the gas-phase ion-pair formation e⁻ + Ru(CO)3(NH3) → Ru(CO)3⁻ + NH3⁺ + e⁻ | PBE0-D3(BJ)//ωB97X-D3(BJ) (remark: not checked against measurements) | thermochemical threshold at 0 K: 9.66 eV
the gas-phase dissociative electron attachment e⁻ + AlOF → AlO + F⁻ | B2GP-PLYP-D3(BJ)//ωB97X-D3(BJ) (remark: not checked against measurements) | thermochemical threshold at 0 K: 2.72 eV
gas-phase reaction e + GaHBr → GaBr + H⁺ + 2e | B2GP-PLYP-D3(BJ)//ωB97X-D3(BJ) (remark: not checked against measurements) | thermochemical threshold at 0 K: 14.50 eV
gas-phase dissociative electron attachment e⁻ + GaMe2(OH2) → GaMe(OH2) + CH3⁻ | PBE0-D3(BJ)//ωB97X-D3(BJ) (remark: not checked against measurements) | thermochemical threshold at 0 K: 1.61 eV
dissociative electron attachment to gas-phase HfCl$_2$(NH$_2$)$_2$ forming NH$_2$⁻ and HfCl$_2$(NH$_2$) | CCSD(T)//ωB97X-D3(BJ) (remark: not checked against measurements) | thermochemical threshold at 0 K: 3.86 eV
gas-phase ion-pair formation e⁻ + i-C3F7 → CF3CF⁻ + CF3⁺ + e⁻, parent molecule: heptafluoroisopropyl radical | ωB97M-V//ωB97X-D3(BJ) (remark: not checked against measurements) | thermochemical threshold at 0 K: 10.84 eV
dissociative electron attachment to gas-phase CH$_3$ yielding CH$_2$⁻ + H | r2SCAN-D4//ωB97X-D3(BJ) (remark: not checked against measurements) | thermochemical threshold at 0 K: 4.09 eV
dissociative electron attachment to gas-phase WBr4 yielding WBr3⁻ + Br | PBE0-D3(BJ)//ωB97X-D3(BJ) (remark: not checked against measurements) | thermochemical threshold at 0 K: 1.29 eV
gas-phase DEA channel Mo(C$_4$H$_6$)(CO)$_4$ + e⁻ → Mo(C$_4$H$_6$)(CO)$_3$⁻ + CO, ligand: butadiene | PBE0-D3(BJ)//ωB97X-D3(BJ) (remark: not checked against measurements) | thermochemical threshold at 0 K: -0.29 eV
the gas-phase dissociative electron attachment e⁻ + CBrI2 → CI2⁻ + Br | PBE0-D3(BJ)//ωB97X-D3(BJ) (remark: not checked against measurements) | thermochemical threshold at 0 K: 0.35 eV
the gas-phase dissociative electron attachment e⁻ + COF2 → CF2 + O⁻ | r2SCAN-D4//ωB97X-D3(BJ) (remark: not checked against measurements) | thermochemical threshold at 0 K: 5.49 eV
gas-phase dissociative ionization e⁻ + NbO(OMe) → NbO + OCH3⁺ (rearranged) + 2 e⁻ | PBE0-D3(BJ)//ωB97X-D3(BJ) (remark: not checked against measurements) | thermochemical threshold at 0 K: 11.34 eV